Calculated properties

scheelite SrWO4 by r²SCAN (remark: doubtful: two programs disagree under PBEsol) -> mass per unit volume 6.292 g/cm3; vs experimental value: density 6.372 g/cm³ (tetragonal, X-ray)
Ba1 S3 Ti1 (R-3c) by HSE -> mass per unit volume 4.235 g/cm3, mean nearest-neighbor separation 2.560 Å, lattice parameter a 6.816 Å, lattice parameter c 16.45 Å, mean Ti-site bond distance (CN = 6) 2.411 Å
Cd3ZnSe4 (R3m) by HSE -> mass per unit volume 5.423 g/cm3, mean nearest-neighbor separation 2.585 Å, lattice parameter a 4.260 Å, lattice parameter c 41.99 Å, mean Zn-site bond distance (CN = 4) 2.537 Å
As3 N1 Y4 (Pm-3m) by r²SCAN -> mass per unit volume 5.497 g/cm3, mean nearest-neighbor separation 2.821 Å, lattice parameter a 5.642 Å, average bond length from N to its 6 closest atoms 2.821 Å, average bond length from As to its 6 closest atoms 2.821 Å
CdLa3O (Pm-3m), +1% uniaxial strain along [110] by r²SCAN -> mass per unit volume 6.857 g/cm3, mean nearest-neighbor separation 2.752 Å, minimum distance from La to its nearest neighbors 2.536 Å, maximum first-shell bond length around lanthanum 2.551 Å, mean transverse normal strain -0.259 %
Cd1 Hg1 S2 (P-4m2), superlattice period 1 + 1 by r²SCAN -> mass per unit volume 6.090 g/cm3, mean nearest-neighbor separation 2.550 Å, lattice parameter a 4.182 Å, lattice parameter c 5.881 Å, average bond length from Cd to its 4 closest atoms 2.545 Å, average bond length from Hg to its 4 closest atoms 2.568 Å
In1 La1 Te2 (R3m) by r²SCAN -> mass per unit volume 5.532 g/cm3, mean nearest-neighbor separation 3.282 Å, average bond length from La to its 6 closest atoms 3.244 Å
Al4 Ni1 Pd1 Y2 (Amm2) by r²SCAN -> mass per unit volume 5.070 g/cm3, mean nearest-neighbor separation 2.577 Å, lattice parameter a 6.921 Å, lattice parameter b 4.128 Å, lattice parameter c 10.34 Å, mean Ni-site bond distance (CN = 9) 2.667 Å
Ti1 Zn4 Zr1 (F-43m), biaxially strained by +0.75% in the (001) plane by r²SCAN -> mass per unit volume 6.994 g/cm3, mean nearest-neighbor separation 2.697 Å, minimum distance from Ti to its nearest neighbors 2.982 Å, maximum first-shell bond length around titanium 3.138 Å, strain perpendicular to the (001) plane -0.497 %
Fe1 Mn3 (Pm-3m) by r²SCAN -> mass per unit volume 8.884 g/cm3, mean nearest-neighbor separation 2.443 Å, lattice parameter a 3.455 Å, mean Fe-site bond distance (CN = 12) 2.443 Å
Cd6 S1 Te5 (P-3m1) by r²SCAN -> mass per unit volume 6.955 g/cm3, mean nearest-neighbor separation 2.971 Å, lattice parameter a 4.219 Å, lattice parameter c 20.83 Å, mean Cd-site bond distance (CN = 6) 2.993 Å
As1 K3 Na6 P2 (Immm) by r²SCAN -> mass per unit volume 2.298 g/cm3, mean nearest-neighbor separation 3.114 Å, lattice parameter a 5.113 Å, lattice parameter b 7.228 Å, lattice parameter c 15.33 Å, average bond length from P to its 8 closest atoms 3.116 Å
AlIn3PAs3 (Cm) by r²SCAN -> mass per unit volume 6.133 g/cm3, mean nearest-neighbor separation 2.680 Å, lattice parameter a 13.05 Å, lattice parameter b 3.906 Å, lattice parameter c 6.761 Å, cell angle beta (conventional cell) 99.84 deg
Al1 Ga1 In1 N3 (P63mc) by r²SCAN -> mass per unit volume 5.660 g/cm3, mean nearest-neighbor separation 1.943 Å, lattice parameter a 3.266 Å, lattice parameter c 16.10 Å, mean In-site bond distance (CN = 4) 2.108 Å
Ca1 Mg3 (Pm-3m) by GGA-PBEsol -> mass per unit volume 1.776 g/cm3, mean nearest-neighbor separation 3.343 Å, lattice parameter a 4.727 Å, mean Ca-site bond distance (CN = 12) 3.343 Å
Cu3 Nb1 Ti2 (P-6m2) by GGA-PBEsol -> mass per unit volume 7.415 g/cm3, mean nearest-neighbor separation 2.683 Å, lattice parameter a 2.683 Å, lattice parameter c 13.63 Å, mean Cu-site bond distance (CN = 12) 2.716 Å
Cd2 Mg1 S3 (P63mc) by HSE -> mass per unit volume 3.891 g/cm3, mean nearest-neighbor separation 2.500 Å, lattice parameter a 4.123 Å, lattice parameter c 20.03 Å, mean Mg-site bond distance (CN = 4) 2.477 Å
Ag1 Au2 Cu1 (P4/mmm) by r²SCAN -> mass per unit volume 14.72 g/cm3, mean nearest-neighbor separation 2.727 Å, lattice parameter a 2.924 Å, lattice parameter c 7.459 Å, mean Cu-site bond distance (CN = 12) 2.752 Å
C1 Si2 (Imm2) by r²SCAN -> mass per unit volume 2.924 g/cm3, mean nearest-neighbor separation 1.978 Å, lattice parameter a 3.208 Å, lattice parameter b 10.09 Å, lattice parameter c 4.786 Å, mean C-site bond distance (CN = 4) 1.929 Å
Hf1 O2 Sn3 Zr4 (Fmmm) by r²SCAN -> mass per unit volume 7.896 g/cm3, mean nearest-neighbor separation 2.418 Å, lattice parameter a 8.559 Å, lattice parameter b 8.798 Å, lattice parameter c 10.41 Å, mean O-site bond distance (CN = 6) 2.316 Å
Mg2V2Zr (I4/mmm) by r²SCAN (remark: not the ground state; doubtful) -> mass per unit volume 4.420 g/cm3, mean nearest-neighbor separation 2.789 Å, lattice parameter a 2.789 Å, lattice parameter c 23.35 Å, mean V-site bond distance (CN = 12) 2.935 Å
As1 V1 (I41md) by r²SCAN -> mass per unit volume 6.991 g/cm3, mean nearest-neighbor separation 2.481 Å, lattice parameter a 3.289 Å, lattice parameter c 11.06 Å, mean As-site bond distance (CN = 6) 2.491 Å; vs experimental value: As1 V1 (Pnma): density 6.28 g/cm³
Al3 Ga1 O10 Si2 (Pnn2) by r²SCAN -> mass per unit volume 3.486 g/cm3, mean nearest-neighbor separation 1.706 Å, lattice parameter a 7.823 Å, lattice parameter b 7.945 Å, lattice parameter c 5.623 Å, average bond length from Al to its 5 closest atoms 1.863 Å
Ge1 In2 N4 Sn1 (I-42m) by r²SCAN -> mass per unit volume 6.562 g/cm3, mean nearest-neighbor separation 2.019 Å, lattice parameter a 5.098 Å, lattice parameter c 9.291 Å, mean Sn-site bond distance (CN = 4) 2.369 Å
YInGaAlSb4 (Pm) by r²SCAN -> mass per unit volume 4.847 g/cm3, mean nearest-neighbor separation 2.730 Å, lattice parameter a 6.465 Å, lattice parameter b 4.502 Å, lattice parameter c 9.270 Å, cell angle beta (conventional cell) 90.31 deg
B4 Rh2 Ta1 (Immm) by r²SCAN -> mass per unit volume 10.78 g/cm3, mean nearest-neighbor separation 2.021 Å, lattice parameter a 3.130 Å, lattice parameter b 3.276 Å, lattice parameter c 12.91 Å, mean Rh-site bond distance (CN = 7) 2.269 Å
B2NAs (I-42d) by r²SCAN -> mass per unit volume 4.912 g/cm3, mean nearest-neighbor separation 1.751 Å, lattice parameter a 4.242 Å, lattice parameter c 8.307 Å, mean As-site bond distance (CN = 4) 2.026 Å
InAl3P2As2 (Cm) by GGA-PBEsol -> mass per unit volume 3.715 g/cm3, mean nearest-neighbor separation 2.407 Å, lattice parameter a 13.28 Å, lattice parameter b 4.010 Å, lattice parameter c 6.947 Å, cell angle beta (conventional cell) 100.0 deg
HfTaNbIr (F-43m) by r²SCAN -> mass per unit volume 15.51 g/cm3, mean nearest-neighbor separation 2.819 Å, lattice parameter a 6.511 Å, mean Hf-site bond distance (CN = 8) 2.819 Å
Ir1 Si2 (I4/mcm) by r²SCAN -> mass per unit volume 9.619 g/cm3, mean nearest-neighbor separation 2.419 Å, lattice parameter a 5.635 Å, lattice parameter c 5.401 Å, mean Ir-site bond distance (CN = 10) 2.572 Å
Al1 C4 Hf2 Ti1 (Pmmm) by GGA-PBEsol -> mass per unit volume 8.895 g/cm3, mean nearest-neighbor separation 2.211 Å, lattice parameter a 3.175 Å, lattice parameter b 4.425 Å, lattice parameter c 6.377 Å, mean Ti-site bond distance (CN = 6) 2.209 Å
TaNbCo3Ni (R3m) by r²SCAN -> mass per unit volume 11.34 g/cm3, mean nearest-neighbor separation 2.482 Å, lattice parameter a 4.745 Å, lattice parameter c 11.47 Å, mean Ni-site bond distance (CN = 6) 2.352 Å